Simulation summary

Crystal  System  Method  Remark  Result
parallel GaSe bilayer in AbbA AbbA stacking  with -4% biaxial strain applied, stacking notation starts at the bottom, capitals mark anions  HSE06-D3(BJ) on r²SCAN+rVV10 geometries  not checked against measurements; sensitive to the layer spacing, which this method didn't relax  total energy minus that of the AbbA BccB stacking sequence 92.82 meV per unit cell
bilayer of GaSe-type Ga2SSe (S-Ga-Ga-Se from the bottom) on GaS midway between AbbA BccB and AbbA CaaC stacking  stacking written from the bottom layer up, anion sites capitalized, lattice mismatch fully accommodated by strain  rev-vdW-DF2  not checked against measurements; sensitive to the choice of valence shells  total energy minus that of the AbbA BccB stacking sequence 14.46 meV per unit cell; vdW gap d_vdW (atomic plane to atomic plane) 3.230 Å
parallel bilayer of GaSe-type AlS in AbbA AbbA stacking  registry given bottom first, anions in caps  optB86b-vdW  not checked against measurements  total energy minus that of the AbbA BccB stacking sequence 60.59 meV per unit cell; vdW gap d_vdW (atomic plane to atomic plane) 3.722 Å